At the rev-vdW-DF2 level, SiH3SiH2 adsorbed on Ir(211) with an Si precoverage of 3.7 nm⁻² (periodic surface cell of 1.09 square nanometres) (remark: a pose with a barely broken bond is lower; an adsorbed state may be short-lived) shows a q_Bader(ads) of 0.20 e, a ΔΦ (after minus before adsorption) of -0.25 eV and a highest harmonic vibrational frequency of the adsorbate of 2159 cm⁻¹. At the PBEsol ΔSCF on r2SCAN geometries level, Ca on Ga's site next to Sn on Ga's site in wurtzite GaN (P63mc) (charge 0, atom: N with 2 Ga at 1.91 Å, 1 Sn at 2.00 Å and 1 Ca at 2.26 Å, 2.0 Å from the defect) (remark: such values missed their lab check) shows a ΔEB(N 1s) relative to the perfect crystal of -0.36 eV. According to r2SCAN on HSE06 geometries, a substitutional Au impurity in diamond (carbon) (charge +1, spin 1, about C3v symmetry, nucleus: C with 3 C at 1.49 to 1.51 Å and 1 Au at 1.90 Å, 1.9 Å from the atom with the most spin, mean of 3 alike) has a N↑ − N↓ in the atom's Voronoi cell of 0.347 electrons. At the DD-r2SCAN level, the Ga–Ga complex (Ga(Si)–Ga(Si)) in 4H-silicon carbide (charge-state-specific ground-state geometry) (remark: the spin is unsure; not checked against measurements) shows a relaxation volume in charge state 0 of 8.3 Å³, a biaxial strain coefficient of the formation energy, (001) plane, tensile strain positive, charge state q = 0 of -142 meV/%, a minimum ∂E_form/∂ε over orientations, uniaxial tension along [100] with lateral relaxation, charge state 0 of -116 meV/% and a rate of change of the formation energy with uniaxial-stress tensile strain along [100], q = 0, highest value over orientations of 62 meV/%. According to HISS, H_i near the HfO2/GaN(0001) interface (in GaN, 2.4 Å from interface 2 on its N face (000-1) facing HfO2, relaxed with 1 N bond(s) at charge +1 and 3 Ga bond(s) at charge -1) (remark: one site in one model; shallow levels aren't counted; its depth differs with its charge) has an equilibrium charge state with EF = E_VBM of GaN of 1 e and a charge state with the lowest formation energy for EF at the CBM of GaN of -1 e. At the HSE06 hybrid DFT level, Ag on Ga's site in zinc-blende GaAs (F-43m) (in its lowest form at each charge) shows an ε(−/2−) − Ev of 0.55 eV, a dε(-1/-2)/dP, referenced to the VBM of 10 meV/GPa and a ∂(E_CBM − ε(-1/-2))/∂P of 107 meV/GPa. Experiment gives GaAs (F-43m) a defect level above the valence band of 0.238 eV (for Ag, acceptor, second of two levels). At the PBEsol on HSE06 geometries level, substitutional Pd on the Sn site in cassiterite (tin dioxide) (charge -1, spin 1/2, about C2h symmetry, nucleus: O with 2 Sn at 1.99 to 2.00 Å and 1 Pd at 2.19 Å, 2.19 Å from the atom with the most spin, mean of 2 alike) shows an isotropic ¹⁷O hyperfine constant A_iso of -70.2 MHz, a uniaxial hyperfine constant b of the oxygen-17 nucleus (A∥ = a + 2b) of -19.4 MHz, an e²qQ/h for ¹⁷O of 6.86 MHz and a N↑ − N↓ in the atom's Voronoi cell of 0.128 electrons. According to r2SCAN+rVV10, an N atom (bonded to 3 F, and to Zr of the surface) of intact adsorbed NF3 on pristine (-111) facet of m-ZrO2 (θ = 0.75 nm⁻²) (remark: at best metastable, as a reacted form is lower) has a shortest N–F bond of 1.36 Å, a longest N–F bond length of 1.38 Å, a bond length between adsorbate N and surface Zr of 2.66 Å and a height along the surface normal, measured from the adsorbate-free slab's topmost heavy atom of 1.2 Å. According to DFT (PBEsol), 6-atom Ta nanocluster on adsorbate-free beta-Si3N4(0001) (most stable structure located, not reacted with the substrate) (remark: the same calculation in r2SCAN+rVV10 missed its lab check; an atom lies within the surface; the intact adatom is only metastable; rests on an intact structure that is metastable against reacting with the surface; a cluster reacted with the surface in this method; the surface is metastable, as it has a lower form; the flat form isn't level) has an energy gain per atom on clustering of isolated adatoms (positive if clustering is favourable) of -1.05 eV. According to ωB97M-V/SMD//B3LYP-D4, the second intermediate in the aqueous cleavage of the Si-O bond of Si(OH)F2-OH by H2F3⁻ (3 further explicit waters, etchant at 1 mol/L, associative path; at this point: adduct) has a Si(central)–O(leaving) Wiberg index of 0.44, an IAO atomic charge at the Si centre of 2.03 e and a leaving-oxygen IAO charge of -0.73 e. According to r2SCAN+rVV10 on rescaled r2SCAN geometries, Cl trapped at a vacancy of Ti in TiAl (P4/mmm) (Cl next to 4 Ti and 4 Al, one Al atom moved from its own site to a site of Ti, including the vacancy's formation, Cl taken from Cl2 gas, removed Ti referred to the pure element) (remark: not checked against measurements; run without spin, though r2SCAN would give the crystal moments) has a heat of solution without zero-point correction of 1.41 eV and a solution energy including r2SCAN zero-point energy of 1.44 eV. According to DFT (PBEsol), platinum dialuminide (Fm-3m) (fluorite phase, relaxed tensile test along [100], constant confining pressure of 4 GPa, σ and ε referenced to the hydrostatically compressed crystal) (remark: past the first instability in r2SCAN) has a true axial stress σt under 40% tensile strain of 36.4 GPa, a true axial stress σt under 42.5% tensile strain of 38.1 GPa, a true axial stress σt under 45% tensile strain of 39.5 GPa, a true axial stress σt under 47.5% tensile strain of 40.6 GPa, a true axial stress σt under 50% tensile strain of 41.5 GPa and a true axial stress σt under 52.5% tensile strain of 42.1 GPa. According to optB88-vdW//rev-vdW-DF2, the elementary step *WF6 + *SiH3 → *WF5 + *SiH3F on the W(110) surface (remark: the same calculation in rev-vdW-DF2 missed its lab check; an adsorbed state has a lower form, perhaps behind a barrier; DFT didn't follow the whole path; the top lies below the separated reactants or products) has an ETS − EIS, with the reactants adsorbed separately as the initial state of -0.01 eV. At the ωB97X-D3(BJ) level, the entrance-channel complex of the gas-phase abstraction Sn(N(CH3)2)4 + OH ⟶ Sn(CH3NCH2)(N(CH3)2)3 + H2O (calculated as a doublet) shows a C–H distance (bond broken in the reaction) of 1.10 Å, a C-H Mayer bond order (bond broken by the reaction) of 0.95, an O–H distance (bond formed in the reaction) of 2.43 Å and a bond order (Mayer) of the O–H bond formed on going from reactants to products of 0.00. At the RPBE//rev-vdW-DF2 level, the reaction Ru(cymene)(chd)* → Ru(cymene)* + chd* on Ru(0001) precovered with 5.7 CO per nm² (1.59 nm² cell, chd: 1,3-cyclohexadiene, cymene: p-cymene) (remark: the barrier may be too high, as the path starts above the reactants' lowest state; the path may rise further; only an estimate, as no saddle converged; the reactant is unbound in this method, so this means little) shows an energy barrier for the surface reaction from the adsorbed initial state of 1.83 eV. At the harmonic transition-state theory on RPBE//rev-vdW-DF2 level, the reaction CHCHC* → CCHC* + H* on Si-terminated HfSi(210) (axes b < c < a) shows a decadic logarithm of the forward rate coefficient in s⁻¹ at 200 °C of 1.3, a decadic logarithm of the forward rate coefficient in s⁻¹ at 300 °C of 3.4, a decadic logarithm of the forward rate coefficient in s⁻¹ at 400 °C of 4.9 and a log₁₀(k_−1/s⁻¹), reverse step, per site with θ = 1 for each reacting adsorbate, T = 300 °C of 8.0. According to ωB97X-D3(BJ), the gas-phase formation of In(C2H5)2(CH3) and Zn(C2H5)(CH3) from In(C2H5)(CH3)2 and Zn(C2H5)2 via ligand exchange has a reaction entropy ΔSr (298 K, 1 bar) of -8.1 J/(mol K) and a vibrational zero-point term in ΔrH of -0.3 kJ mol⁻¹. According to ωB97M-V//ωB97X-D3(BJ), the gas-phase dissociation Pd(OH)(hfac) → Pd(hfac) + OH (hfac: hexafluoroacetylacetonato) (remark: not checked against measurements) has a bond cleavage energy at 0 K of 2.23 eV. At the r2SCAN meta-GGA level, a Ga atom (bonded to 4 O; to 5 O without the defect; 3.92 Å from the defect) at an O vacancy (charge 0; the missing O was bonded to 2 In and 2 Zn; nearest metals In at 1.6 Å, In at 1.8 Å, Zn at 2.3 Å, Zn at 2.5 Å and Zn at 3.2 Å) in amorphous In-Ga-Zn-O (In:Ga:Zn = 3:1:1) (remark: not checked against measurements; a learned potential made the glass; includes a lasting rearrangement of the glass; with the core hole its sign may differ) shows a ΔEB(Ga 1s, initial state) with respect to the pristine-film Ga average of 0.30 eV and an initial-state Ga 1s core-level binding energy shift relative to the same atom in the defect-free structure of 0.09 eV. At the G0W0@ωB97X-D3(BJ)//ωB97X-D3(BJ) level, gaseous BHF (name: fluorohydridoboron) (remark: not checked against measurements) shows an IE of occupied level 7, numbered from the top with degenerate levels merged of 20.1 eV and an IE of occupied level 8, numbered from the top with degenerate levels merged of 38.8 eV. According to HSE06 on r2SCAN geometries, an In atom (with a share of the trapped electrons; neighbours O at 2.19, 2.20, 2.21 and 2.21 Å; nearest metal Zn at 2.62 Å; 3.95 Å from the defect) at interstitial H (charge -1; as a hydroxyl; nearest metals Zn at 2.5 Å, In at 2.6 Å, In at 2.6 Å, Zn at 2.7 Å and In at 2.9 Å) in amorphous In-Zn oxide (In:Zn = 2:1) (remark: such values missed their lab check, which had only other elements; a learned potential made the glass; it may ionize in a larger cell; metals trap two of the electrons, and in HSE06 such forms are almost never as stable as charge +1; includes a lasting rearrangement of the glass) has a C_Q(¹¹⁵In) of -113 MHz and a ηQ of 0.29. According to ωB97M-V/SMD//B3LYP-D4, the GeF3-NHGe(OH)3 cluster (model of an oxidised germanium nitride surface) at the second transition state of aqueous Ge-N cleavage by HCl (3 further explicit waters, etchant at 1 mol/L, its parts already together, associative path; at this point: H transfer) has a Ge(central)–N(leaving) Wiberg index of 0.70, an IAO atomic charge at the Ge centre of 1.67 e and a leaving-nitrogen IAO charge of -1.00 e. According to DFT (PBEsol), diffusion of the interstitial O along the coincidence interface of Al3Sc(111) with N-terminated WC-type TaN(0001) (commensurate 1:4 interface supercell, rotated 0°, TaN strained -1.6%/-1.6%) (remark: the same calculation in r2SCAN missed its lab check; an idealized interface) has a [10-1] migration barrier of 1.07 eV, a [-12-1] migration barrier of 1.07 eV, a lowest activation energy for migration along the boundary minus that in the bulk of 0.64 eV and a migration barrier in the easiest direction minus the bulk's, plus the segregation energy of -0.40 eV. According to r2SCAN with half a core hole, an O atom (of a hydroxyl; neighbours Zn at 2.12 Å (which has 4 O), In at 2.29 Å (5 O), In at 2.60 Å (6 O); H at 0.986 Å; 0.99 Å from the defect) at interstitial H (charge +1; as a hydroxyl; nearest metals Zn at 2.6 Å, Zn at 2.6 Å, In at 2.8 Å, In at 2.9 Å and Ga at 3.2 Å) in InGaZnO4 (amorphous, low density, 5.24 g/cm³) (broadening of 1 eV, energy axis shifted so the ZnO peak matches experiment) (remark: such values missed their lab check; a learned potential made the glass) has a X-ray absorption onset E_onset at the O K edge (0.25 Mb criterion) of 532.74 eV, an E_centroid (O K-edge XAS, 528–548 eV) of 539.51 eV, a X-ray absorption peak energy Ep (O K edge, 1st of 3 peaks) of 535.0 eV, a position of the 2nd of 3 oxygen K-edge absorption peaks of 537.4 eV and an energy of the 3rd of 3 absorption maxima at the oxygen K edge of 539.6 eV.